Calculated properties

| formula | symmetry | system | method | remark | result |
|---|---|---|---|---|---|
| A15 Nb3Ge | - | - | r2SCAN meta-GGA | doubtful | DOS within ~0.4 eV of EF 0.983 states/eV per atom |
| Pb2Bi2Te5 | No. 8 | substitutional tin impurity at the bismuth site (Sn_Bi) (site 2 of 2), substituted fraction x = 1/8 | optB88-vdW | doubtful: it includes the strain energy of another functional's geometry | substitutional energy 0.22 eV |
| Na2Ti2Sb2O | I4/mmm | neutral Sb interstitial, 35-atom cell | DFT (PBE) | - | DOS within ~0.4 eV of EF 0.447 states/eV per atom |
| CdIrO3 | No. 63 | - | MACE-MPA-0 (machine-learned potential) | - | bulk modulus B0 142 GPa |
| Li2Mn3NbO8 | No. 12 | - | r2SCAN meta-GGA | - | max. atomic spin moment ms 3.354 μ_B |
| PtPd5Si3 | Amm2 | (010) surface, 16.7 Å film | r2SCAN meta-GGA | - | work function Φ 4.67 eV |
| (11-20) LiBiO3 surface | No. 167 | 10.8 Å thick layer | DFT (PBEsol) | - | γ_surf 1.15 J/m² |
| GeSb2Te4 | No. 160 | freestanding sheet, N = 2 layers | rVV10 | doubtful | work function Φ 5.35 eV |